Crystal & Symmetry & System & Functional & Result \\
\hline
CoAl2 & P-3m1 & - & DFT (PBEsol) & heat of formation -0.20 eV atom⁻¹ \\
VTi$_{3}$Si$_{4}$ & Pmmm & under biaxial strain of +3% in the (010) plane, other dimensions fixed & DFT (PBE) & calculated band gap 0.00 eV \\